Simulation summary

optB88-vdW//rev-vdW-DF2 predicts that Cl-precovered Mo(110) (8.9 Cl per nm²) with adsorbed HCHO (1.12 nm² cell) (remark: the same calculation in rev-vdW-DF2 missed its lab check on clean surfaces; the layer rearranges into a higher form than its reference, and a lower one may exist) has an energy of adsorption (negative = exothermic) of -0.63 eV and an adsorption energy difference from the bare surface (positive if weaker) of 1.70 eV.
rev-vdW-DF2 gives the reaction SiHCH2CHCH2* → CH2CHCH2* + SiH* on Ni/Si-terminated NiSi(010) (axes b < a < c) a TS C···Si distance (bond cleavage) of 2.27 Å, a transition-state imaginary-mode wavenumber with immobile slab atoms, sign dropped of 153 cm^-1, a net Bader charge of the adsorbate at the transition state of -1.02 e and a zero-point energy correction to the forward activation energy of -0.05 eV.